* SrAu2Ga5 (C2/m): r2SCAN density of states at the Fermi energy including spin-orbit interaction 0.27 per eV per atom
* Cs3Cu2HgF9 (P-3m1): r2SCAN density of states at the Fermi energy including spin-orbit interaction 0.14 per eV per atom
* CuTaS2 (P63mc): r2SCAN density of states at the Fermi energy including spin-orbit interaction 0.02 per eV per atom, cohesive energy including spin-orbit coupling 5.22 eV/atom
* Nb14ZnSn (P4/mmm): r2SCAN density of states at the Fermi energy including spin-orbit interaction 1.09 per eV per atom